Computed values

| Compound | Space group | System | Functional | Theoretical band gap [eV] | experimental value |
|---|---|---|---|---|---|
| HfW2TiO8 | Immm | (001) surface, 10.3 Å film | BLYP | 0.00 | - |
| Al2Ga2B2AsP5 | #5 | - | hybrid DFT (HSE06) | 1.40 | - |
| Cs2KRbTe6 | Cm | - | r²SCANh | 1.34 | - |
| Cu2ScYO2TeSe | #44 | - | SCAN | 1.02 | - |
| Zr4Ru3Rh | Amm2 | - | r²SCAN+rVV10 | 0.00 | - |
| PtTa(101) surface | #123 | 4.6 Å film | r²SCAN+SOC | 0.00 | bulk PtTa (phase not stated): band gap = 0 eV (a metal, no gap) |
| SnPb4Se2Te3 | #44 | - | HSE12s | 0.63 | - |
| CrTl2NaCl6 | #164 | - | PBEsol+DMFT | 2.09 | - |
| AlCuV | - | (001)-cut slab, about 8 Å thick, with Au for the outermost Cu | HISS | 0.00 | - |
| MoTi2C3(001) surface | #62 | 9.1 Å film | HSEsol | 0.00 | - |
| USb2O6 | #12 | two-dimensional (2D) nanosheet, 2 layers | HISS | 3.86 | - |
| ordered Ge0.5Si0.5O2(001) surface | #113 | 16.8 Å film | DFT-PBEsol | 1.01 | - |